Calculated properties

formula & space group & system & theory & remark & result & lab value \\
\hline
Ti3Mo5 & P4/mmm & - & RPA@r²SCAN & - & ΔE$_f$ -0.08 eV per atom & - \\
intermetallic La$_2$Pd$_2$Ag & Cmmm & -2% biaxial strain in the (001) plane & CHGNet 0.3.0 (machine-learned potential) & - & atomic volume 24.7 Å³ per atom & - \\
C13H12N2O2 & P-1 & +2.4% biaxial strain in the (001) plane & LDA & - & hole effective mass (harmonic mean over directions) 5.504 m_0 & - \\
CaP$_2$GeO$_6$ & R$\bar{3}$ & - & LDA & doubtful: it includes the strain energy of another functional's geometry & ΔE$_f$ -2.03 eV per atom & - \\
ZnHg$_3$P$_8$ (zinc mercury phosphide) & C2/m & +1.5% biaxial strain in the (100) plane, other dimensions held & HSE06+D3(BJ) & - & theoretical electronic band gap 0.00 eV & - \\
In$_3$AlP$_2$Sb$_2$ & Cm & - & r2SCAN & - & atomic volume 28.6 Å³ per atom & - \\
Zn$_5$In$_2$Se$_8$ (zinc indium selenide) & I$\bar{4}$m2 & on the lattice of Zn5In2S8 & HSE06 & - & theoretical electronic band gap 2.32 eV & - \\
Na6SnS4 & P63mc & - & PET-OMat-S (machine-learned potential) & - & ΔE$_f$ -0.88 eV per atom & - \\
intermetallic CoNiAu$_2$Sn$_8$ & Pmmm & - & r2SCAN & - & electronic DOS in a window of about ±0.4 eV centered on the Fermi energy 0.442 states/eV per atom; relative energy vs. I4/mmm ordering -1.183 meV per atom & - \\
CsSbN$_2$ & Fd$\bar{3}$m & - & mBJ & - & median photon energy of the optical transitions 7.164 eV & - \\
Hf$_2$Ti$_3$CN$_4$ & I4mm & - & PBEsol & - & theoretical electronic band gap 0.00 eV & - \\
intermetallic Nb$_2$Cr$_3$Fe & R$\bar{3}$m & - & PBEsol+DMFT & - & max. long-lived d moment (PM state) 0.658 μB; max. d-shell μ$_{inst}$ 1.984 μB; ratio of the quasiparticle effective mass to the band mass 1.389 & - \\
Cs$_2$Rb$_2$AgAuP$_2$ & C2 & +1.2% shear strain between [010] and [100] & PBEsol & - & hole effective mass (harmonic mean over directions) 1.810 m_0; elastic strain energy 0.047 meV per atom; shearing stress (τ) 0.039 GPa & - \\
ScCN$_2$F & Cmcm & - & MS1 & doubtful: it includes the strain energy of another functional's geometry & ΔE$_f$ -1.52 eV per atom & - \\
Ba$_2$CoPtN (barium cobalt platinum nitride) & P4/mmm & on the lattice of Ca2CoPtN & PBEsol & doubtful & maximum site-projected spin moment 0.000 μB & - \\
Li2Ga2Se3Te & C2 & - & r2SCAN & - & electron effective mass m* 0.28 m_0 & - \\
Co7AgNi2 & P3m1 & - & PBEsol & - & electronic DOS in a window of about ±0.2 eV centered on the Fermi energy 0.864 states/eV per atom; spin polarization near the Fermi level -63.33 %; maximum site-projected spin moment 1.670 μB & - \\
C$_2$As$_2$F$_{12}$N$_2$Te$_4$ & P2$_1$/c & at 8 GPa & HSE06+D3(BJ) & doubtful: the cell isn't fully relaxed & atomic volume 14.4 Å³ per atom & - \\
NaCaIrH6 & P4/nmm & -0.8% biaxial strain in the (001) plane & r2SCAN & - & elastic strain energy 0.492 meV per atom; direction-averaged in-plane stress σ$_{ip}$ (positive for tension) -0.765 GPa & - \\
Li3AsO4 & P-43n & -1.5% biaxial strain in the (001) plane & r2SCAN & - & strong-absorption edge at α = 10 × 10⁴ cm⁻¹ 5.731 eV; spectral reflectance at 589 nm 7.291 %; refractive index n (λ = 589 nm) 1.740; k (589 nm) 0.000; refractive index n (λ = 193 nm) 2.109; k (193 nm) 0.309 & - \\
Ti$_5$VAlC$_3$ (titanium vanadium aluminum carbide) & R3m & -0.5% uniaxial strain along [0001] & r2SCAN & - & electronic DOS in a window of about ±0.2 eV centered on the Fermi energy 0.534 states/eV per atom; spin polarization near the Fermi level 48.80 %; maximum site-projected spin moment 1.327 μB & - \\
InGa$_6$N$_4$As$_3$ & R3m & -0.5% biaxial strain in the (0001) plane & r2SCAN & - & atomic volume 16.4 Å³ per atom & - \\
AlS$_2$ (aluminum sulfide) & P$\bar{1}$ & - & HSE06+D3 & - & atomic volume 23.3 Å³ per atom & - \\
Li$_3$PuO$_4$ (lithium plutonium oxide) & I4/mmm & - & PBEsol & - & mass per unit volume 6.798 g/cm³; mean NN distance 2.055 Å; unit cell dimension a 4.391 Å; cell parameter along the c axis 8.333 Å; mean bond length between the Pu site and its 6 nearest neighbours 2.121 Å & Li3PuO4 (tetragonal): density = 6.45 g/cm³ \\
Pb$_4$MgSe$_2$Te$_3$ & I4mm & - & LC-ωPBE+SOC & - & theoretical lowest direct bandgap 2.884 eV & - \\
TiFe4Al8 & I4/mmm & at 5 GPa & MACE-MPA-0 (machine-learned potential) & - & bulk modulus B$_0$ 153 GPa & - \\
NbZr2C2 & Immm & - & HSE06 & - & theoretical electronic band gap 0.00 eV & - \\
IrAuS$_4$ (iridium gold sulfide) & P2/m & +1.5% biaxial strain in the (001) plane & HSE06 & - & largest Ir–ligand distance in the first coordination shell 2.386 Å; out-of-plane strain ε$_⊥$ for the (001) orientation -0.470 % & - \\
YLu$_3$Cu$_4$C$_4$ (yttrium lutetium copper carbide) & Cmmm & - & r2SCAN & - & mass per unit volume 8.428 g/cm³; mean NN distance 2.059 Å; unit cell dimension a 7.431 Å; b 13.07 Å; cell parameter along the c axis 7.433 Å & - \\
intermetallic Fe$_{12}$Mn$_3$Ni & Pm$\bar{3}$m & - & PET-OMat-S (machine-learned potential) & - & bulk modulus B$_0$ 164 GPa & - \\
TiCoGe (titanium cobalt germanide) & P$\bar{6}$2m & at 2.5 GPa & MS2 & - & net spin moment 0.32 μB per atom & - \\
intermetallic Ni$_2$CuAl & P4/mmm & - & r2SCAN & - & bulk modulus B$_0$ 187 GPa & - \\